DFT results

| formula | space group | system | functional | remark | result |
|---|---|---|---|---|---|
| InGa4Al3As8 | Pm | Sn substituting for Al (site 1 of 3), 1 in 6 | r2SCAN | - | a 7.056 Å; b lattice parameter 4.100 Å; lattice parameter c 13.50 Å; mean distance between the dopant and its 4 nearest neighbours 2.627 Å; relative change in volume per atom 2.457 % |
| tetragonal plumbous oxide | - | In incorporated on the Pb sublattice (In_Pb), 1 in 16 | r²SCAN+rVV10 | - | a 3.989 Å; lattice parameter c 4.954 Å; mean distance between the dopant and its 4 nearest neighbours 2.188 Å; relative change in volume per atom -0.885 % |
| D022 VPt3 | - | Ni incorporated on the Pt sublattice (Ni_Pt) (site 1 of 2), 1 in 24 | r2SCAN | doubtful | a 3.857 Å; lattice parameter c 7.845 Å; mean distance between the dopant and its 12 nearest neighbours 2.701 Å; relative change in volume per atom -0.907 % |
| Nb4SiC2P | P-6m2, no. 187 | Sn incorporated on the Si sublattice (Sn_Si), 1 in 4 | r2SCAN | - | a 3.277 Å; lattice parameter c 12.07 Å; mean distance between the dopant and its 6 nearest neighbours 2.792 Å; relative change in volume per atom 1.821 % |
| Au4InBiSb2 | I4/mmm, no. 139 | Pb incorporated on the Bi sublattice (Pb_Bi), 1 in 4 | r2SCAN | - | a 5.742 Å; lattice parameter c 11.48 Å; mean distance between the dopant and its 6 nearest neighbours 2.902 Å; relative change in volume per atom -0.018 % |
| Ba4PtPd2 | I-42d, no. 122 | - | r2SCAN | - | a 9.761 Å; lattice parameter c 9.767 Å |
| WMoSTe3 | Cm, no. 8 | vanadium incorporated on the W sublattice, 1 in 4 | r²SCAN+rVV10 | - | a 6.891 Å; b lattice parameter 27.89 Å; lattice parameter c 3.445 Å; mean distance between the dopant and its 6 nearest neighbours 2.650 Å; relative change in volume per atom 0.129 % |
| Mn3Pd4In | I4/mmm, no. 139 | Cd incorporated on the In sublattice (Cd_In), 1 in 4 | PBEsol | - | a 4.012 Å; lattice parameter c 14.64 Å; mean distance between the dopant and its 12 nearest neighbours 2.790 Å; relative change in volume per atom -0.140 % |
| Ta2NbVN4 | Pmm2, no. 25 | P incorporated on the N sublattice (P_N) (next to 1 Nb, 3 Ta and 2 V), 1 in 16 | r2SCAN | - | a 2.937 Å; b lattice parameter 5.701 Å; lattice parameter c 5.069 Å; mean distance between the dopant and its 6 nearest neighbours 2.324 Å; relative change in volume per atom 3.078 % |
| In6AlPSb6 | P1, no. 1 | - | r2SCAN | - | a 6.404 Å; b lattice parameter 7.841 Å; lattice parameter c 10.12 Å |
| γ-trititanium pentaoxide | C2/c, no. 15 | Ge incorporated on the O sublattice (Ge_O) (site 1 of 3), 1 in 20 | r2SCAN | - | a 10.01 Å; b lattice parameter 5.194 Å; lattice parameter c 7.385 Å; mean distance between the dopant and its 4 nearest neighbours 2.423 Å; relative change in volume per atom 4.549 % |
| Hf4S7Se | Cm | - | r²SCAN+D3(BJ) | - | a 13.45 Å; b lattice parameter 3.645 Å; lattice parameter c 12.62 Å; calculated density 6.186 g/cm^3; average nearest-neighbor distance 2.546 Å; lattice angle β of the conventional cell 118.0 ° |
| Zr2CN | P3m1 | - | r2SCAN | - | a 3.294 Å; lattice parameter c 16.10 Å |
| RbK4CuO2Se | P4/mmm, no. 123 | Ba incorporated on the Rb sublattice (Ba_Rb), 1 in 4 | r2SCAN | - | a 5.289 Å; lattice parameter c 8.981 Å; mean distance between the dopant and its 2 nearest neighbours 2.548 Å; relative change in volume per atom -0.354 % |
| CoPt4 | I4/mmm, no. 139 | Fe incorporated on the Co sublattice (Fe_Co), 1 in 5 | r2SCAN | - | a 2.727 Å; lattice parameter c 19.62 Å; mean distance between the dopant and its 12 nearest neighbours 2.672 Å; relative change in volume per atom 0.415 % |
| Ni4Cu4Zn | I4/mmm, no. 139 | Au incorporated on the Cu sublattice (Au_Cu), 1 in 12 | r2SCAN | - | a 7.530 Å; lattice parameter c 3.599 Å; mean distance between the dopant and its 12 nearest neighbours 2.575 Å; relative change in volume per atom 2.333 % |
| Ir2PdNi | R-3m | - | r2SCAN | - | a 2.703 Å; lattice parameter c 25.77 Å; calculated density 16.79 g/cm^3; average nearest-neighbor distance 2.578 Å; shortest interatomic distance 2.537 Å |
| Pt2In3 | P-3m1, no. 164 | Hf incorporated on the In sublattice (Hf_In) (11-fold site), 16.7% Hf | r2SCAN | - | a 4.557 Å; lattice parameter c 5.615 Å; mean distance between the dopant and its 11 nearest neighbours 3.009 Å; relative change in volume per atom 0.385 % |
| Cu2FeGeSe4 | Fmm2, no. 42 | - | PBEsol | - | a 7.814 Å; b lattice parameter 7.823 Å; lattice parameter c 10.97 Å |
| tetragonal strontium titanium trioxide | I4/mcm, no. 140 | H incorporated on the O sublattice (H_O) (6-fold site), 1 in 24 | r2SCAN | - | a 5.525 Å; lattice parameter c 7.830 Å; mean distance between the dopant and its 2 nearest neighbours 2.049 Å; relative change in volume per atom 0.309 % |
| LiAgAl2Se4 | I-4, no. 82 | Pb incorporated on the Al sublattice (Pb_Al) (site 2 of 2), 1 in 8 | r2SCAN | - | a 5.969 Å; lattice parameter c 11.09 Å; mean distance between the dopant and its 4 nearest neighbours 2.778 Å; relative change in volume per atom 3.327 % |
| NiAl12 | Im-3 | - | r2SCAN | - | a 7.445 Å; calculated density 3.078 g/cm^3; average nearest-neighbor distance 2.675 Å; shortest interatomic distance 2.675 Å |
| RhAgTe4 | P2/m, no. 10 | - | r2SCAN | - | a 5.297 Å; b lattice parameter 4.087 Å; lattice parameter c 7.516 Å |
| stannite-type Cu2ZnSiTe4 | - | Co incorporated on the Si sublattice (Co_Si), 1 in 4 | r2SCAN | - | a 5.959 Å; lattice parameter c 11.91 Å; mean distance between the dopant and its 4 nearest neighbours 2.528 Å; relative change in volume per atom -0.580 % |